Simulation summary

α-cristobalite SiO2(101) with 4.9 Q3 silanols (single Si-OH) per nm², reaction O-H* + SiH4 → O-SiH3* + H2 (first ligand exchange), 1.63 nm² surface cell by r2SCAN+rVV10 (remark: not checked against measurements) -> adsorption energy before reaction (negative if bound) -0.22 eV, reaction energy (from the separated reactants to the separated products) -0.89 eV, reaction energy (from the separated reactants to the adsorbed products, before desorption) -0.94 eV, desorption energy of the gaseous product 0.05 eV
Si(100)(2×1)-H, one H atop each dimer atom, etch step (*Si)2(*SiH)GeF + HF(g) → (*Si)(*SiH)GeF2 + *SiH (HF breaking the Ge-Si back bond; Ge in place of the reacting Si atom), 1.18 nm² surface cell by rev-vdW-DF2//r2SCAN+rVV10 (remark: not checked against measurements) -> adsorption energy before reaction (negative if bound) -0.51 eV, reaction energy (from the separated reactants to the product) 0.01 eV